crystal  symmetry  functional  result
hexagonal ScRhZn  #189  r2SCAN  d_NN(Rh–Zn) 2.60 Å; d_NN(Sc–Rh) 2.77 Å
tetragonal PuCu2Si2  #139  r2SCAN  shortest Si–Si distance 2.35 Å; d_NN(Cu–Si) 2.38 Å; d_NN(Pu–Si) 3.07 Å